Computed values

crystal & symmetry & functional & result \\
\hline
Fe10Sr10O27 & #25 & HSE06 & maximum absolute local magnetic moment on Fe (atomic-sphere integration) 3.89 Bohr magnetons; maximum absolute local magnetic moment on O (atomic-sphere integration) 0.22 Bohr magnetons \\
AgSbTe & #12 & r2SCAN+rVV10 & elastic shear modulus 14.9 GPa; Young's modulus 40.8 GPa; Poisson's ratio ν 0.37; mass per unit volume 7.43 g cm⁻³; B 51.5 GPa; elastic anisotropy index Aᵁ 6.0 \\
Au2HgO4 & #88 & r2SCAN & electron DOS effective mass 0.36 m_0; effective density of states in the conduction band at 300 K 5.4e+18 cm^-3; spacing of the two lowest CBs 0.40 eV; m_h* 1.9 m_0; hole DOS mass m_dh 2.0 m_0; N_v at 300 K 6.9e+19 cm^-3 \\
KCdTiCl6 & C2/c & r2SCAN+U+rVV10 & Ti–Cl nearest-neighbor distance 2.43 Å; Cd–Cl nearest-neighbor distance 2.60 Å; K–Cl nearest-neighbor distance 3.07 Å \\
Rb2NaYBr6 & P21/c & HSE06 & computed smallest direct gap 5.76 eV; bandgap calculated with spin–orbit coupling (SOC) 5.59 eV; computed lowest direct bandgap including spin-orbit interaction 5.59 eV \\
Mn2Ta4Si5 & #72 & r2SCAN & Mn–Si nearest-neighbor distance 2.43 Å; NN Si–Si separation 2.48 Å; Ta–Si nearest-neighbor distance 2.51 Å \\
CoSe & #59 & r2SCAN+rVV10 & electronic density of states at the Fermi level N(E_F) 0.43 per eV per atom \\
Cr6Co2CuSe12 & #12 & r2SCAN & electronic density of states at the Fermi level N(E_F) 0.23 per eV per atom \\
PtPd3Hf4 & #6 & r2SCAN & maximum ρλ over the transport axes 19.3 ×10⁻¹⁶ Ω m² \\
Na3BiMg2O6 & C2/m & r2SCAN & ΔE(VB1–VB2) 0.00 eV \\
GaSeI & #29 & r2SCAN+rVV10 & m*_h,∥c 0.61 m_0; effective hole mass parallel to a 2.7 m_0; hole effective mass along the b axis 5.5 m_0 \\
Y3La7 & #71 & r2SCAN & volume 37 Å³ per atom \\